{"formula": "interface between Rh(001) and orthorhombic perovskite-structured CaTiO3(001)", "xc": "r2SCAN+rVV10", "remark": "this method failed a lab check: a work of adhesion's change between two substrates", "separation work [J/m^2]": 1.59, "work of adhesion (capped at twice the metal surface energy) [J/m^2]": 1.59, "equilibrium wetting angle θeq [deg]": 119}
{"formula": "trigonal AgScSe2(10-12) on an orthorhombic Sr2Ge(010) substrate", "xc": "r2SCAN+rVV10", "ideal work of separation (W_sep) [J/m^2]": 1.39, "minimum atom–atom distance between film and substrate [Å]": 2.49, "interfacial dipole [eV]": 1.64}
{"formula": "tetragonal HfO2(001) on a tetragonal Zr3GeO8(001) substrate", "xc": "r2SCAN+rVV10", "ideal work of separation (W_sep) [J/m^2]": 3.32, "minimum atom–atom distance between film and substrate [Å]": 2.14, "interfacial dipole [eV]": 0.46}
{"formula": "orthorhombic Sr2Ge(001) on a TiSi2-type RuAl2(101) substrate", "xc": "r2SCAN+rVV10", "ideal work of separation (W_sep) [J/m^2]": 1.64, "minimum atom–atom distance between film and substrate [Å]": 2.71, "interfacial dipole [eV]": -2.69}
{"formula": "tetragonal Nb3Si2(110) on a cubic GaP(110) substrate", "xc": "r2SCAN+rVV10", "remark": "this method failed a lab check: work of separation", "ideal work of separation (W_sep) [J/m^2]": 2.78}
{"formula": "hexagonal Ta2AlC(0001) on a cubic YIr2(111) substrate", "xc": "r2SCAN+rVV10", "ideal work of separation (W_sep) [J/m^2]": 4.64, "minimum atom–atom distance between film and substrate [Å]": 2.63, "contact potential difference (CPD) [eV]": 1.63}
{"formula": "interface between Pb(111) and Co-ended FeSi-structured CoSi(111)", "xc": "r2SCAN+rVV10", "separation work [J/m^2]": 1.55, "work of adhesion (capped at twice the metal surface energy) [J/m^2]": 0.93, "equilibrium wetting angle θeq [deg]": 0, "equilibrium interface separation deq [Å]": 1.82}
{"formula": "fcc Co(100) on a cubic BaO(100) substrate", "xc": "r2SCAN+rVV10", "remark": "this method failed a lab check: work of separation", "ideal work of separation (W_sep) [J/m^2]": 0.74}